{"compound": "Zn2SeTe", "space_group": "Pm", "system": "-2.25% biaxial strain in the (001) plane, other dimensions held", "method": "GGA-PBEsol", "calculated band gap [eV]": 1.06, "expt.": "unstrained ZnSe0.5Te0.5 (alloy, F-43m): band gap = 2.12 eV"}
{"compound": "InAl7N8", "space_group": "P3m1", "method": "GGA-PBEsol", "lattice constant a [Å]": 3.159, "lattice constant c [Å]": 20.45, "density [g/cm³]": 3.907, "mean distance to the nearest neighbour [Å]": 1.905}
{"compound": "Ge₃C", "space_group": "P3m1", "method": "LDA", "formation energy [eV per atom]": 0.56}
{"compound": "SrLaFeTiO6", "space_group": "F-43m", "system": "-0.75% uniaxial strain along [111]", "method": "CHGNet 0.3.0 (machine-learned potential)", "energy relative to the unstrained cell [meV/atom]": -1.222, "uniaxial stress, positive in tension [GPa]": -1.758}
{"compound": "ruthenium palladium nickel germanide (RuPdNi₂Ge₄)", "space_group": "Pm", "method": "GGA-PBE", "density of states within about 0.2 eV of the Fermi level [states/eV per atom]": 0.321}
{"compound": "wurtzite AlAs", "space_group": "P63mc", "system": "+2.4% biaxial strain in the (10-10) plane", "method": "GGA-PBEsol", "lowest optical phonon at the zone centre (negative if imaginary) [cm⁻¹]": 70.63, "mean electronic relative permittivity": 9.839, "expt.": "unstrained AlAs (zinc-blende, F-43m): electronic permittivity = 8.2"}
{"compound": "zinc-blende aluminium phosphide", "method": "GGA-PBE", "calculated band gap [eV]": 1.63, "expt.": "band gap = 2.45 eV (zincblende, 298 K, indirect)"}
{"compound": "CdGa₂S₄ (cadmium gallium sulfide)", "space_group": "Fd-3m", "method": "PET-MAD-S 1.6+D3(BJ) (machine-learned potential)", "lowest optical phonon at the zone centre (negative if imaginary) [cm⁻¹]": 75.68}
{"compound": "silver lithium tantalum oxide (AgLiTa₂O₆)", "space_group": "R3", "method": "GGA-PBE", "density [g/cm³]": 8.002, "mean distance to the nearest neighbour [Å]": 2.009, "lattice constant a [Å]": 5.421, "lattice constant c [Å]": 14.01, "mean distance from the Ag site to its 6 nearest neighbours [Å]": 2.558}
{"compound": "ZnSn5O6", "space_group": "P4mm", "method": "PBE+D3(BJ)", "volume [Å³ per atom]": 17.3}
{"compound": "ordered AlP₀.₅As₀.₅", "space_group": "P3m1", "method": "HSE06@PBE", "calculated smallest direct gap [eV]": 2.773}
{"compound": "scandium aluminum nitride (Sc₂AlN₃)", "space_group": "Imm2", "method": "GGA-PBEsol", "volume [Å³ per atom]": 12.9}
{"compound": "Fe-Pd-Pt compound Fe₂PdPt", "space_group": "P3m1", "method": "PET-OMat-S (machine-learned potential)", "lowest optical phonon at the zone centre (negative if imaginary) [cm⁻¹]": -69.26}
{"compound": "ordered ScTa₀.₅Nb₀.₅O₄", "space_group": "P2", "method": "mBJ", "mean electron effective mass [electron masses]": 2.04}
{"compound": "GeSb₂Te₄ (GST-124)", "system": "ultrathin sheet, biaxial in-plane strain ε = +0.75%", "method": "GGA-PBE", "remark": "doubtful", "electron affinity [eV]": 4.36}
{"compound": "VMo₃Ge₄Si₄", "space_group": "Imm2", "method": "SevenNet-0 (machine-learned potential)", "remark": "without LO-TO splitting", "highest zone-center phonon frequency [cm⁻¹]": 295}
{"compound": "zirconium titanium nitride (ZrTi₂N₃)", "space_group": "C2/c", "method": "r²SCAN", "density of states within about 0.4 eV of the Fermi level [states/eV per atom]": 0.427, "energy relative to the Immm order [meV/atom]": 0.710}
{"compound": "ordered Sn₀.₅Ge₀.₅", "space_group": "Pmma", "system": "at p = 6 GPa", "method": "PBEsol+D3(BJ)", "volume [Å³ per atom]": 25.4}
{"compound": "Y-Fe-Cu compound YFeCu", "space_group": "Imma", "system": "ε_biax = +2% in the (001) plane, all other strains zero", "method": "GGA-PBE", "density of states within about 0.2 eV of the Fermi level [states/eV per atom]": 1.309, "spin polarisation near the Fermi level [%]": -52.29, "largest spin moment on one atom [μB]": 1.970, "mean in-plane stress, positive in tension [GPa]": 3.289}
{"compound": "CdZn₅S₃Te₃", "space_group": "P3m1", "method": "Stillinger-Weber (force field)", "elastic constant C44 [GPa]": 25.51, "Poisson's ratio (Hill average)": 0.338, "longitudinal speed of sound in a polycrystal [km/s]": 5.055, "transverse speed of sound in a polycrystal [km/s]": 2.500, "elastic Debye temperature [K]": 286.7}
{"compound": "ordered HgS₀.₅Se₀.₅", "space_group": "Cm", "method": "GGA-PBEsol", "lattice constant a [Å]": 15.72, "lattice constant b [Å]": 4.256, "lattice constant c [Å]": 7.377, "density [g/cm³]": 7.797, "mean distance to the nearest neighbour [Å]": 2.582, "β of the conventional cell [°]": 117.9}
{"compound": "ordered MoSe₀.₅Te₁.₅", "space_group": "P3m1", "method": "PBE+D3(BJ)", "calculated band gap [eV]": 0.45}
{"compound": "ordered W₀.₅Mo₀.₅S₀.₂₅Te₁.₇₅", "system": "ultrathin sheet, biaxial in-plane strain ε = +2.25%", "method": "LDA", "remark": "doubtful", "work function [eV]": 4.77}
{"compound": "TiSiO₄ (titanium orthosilicate)", "space_group": "Cmmm", "method": "revTPSS", "calculated band gap [eV]": 1.21}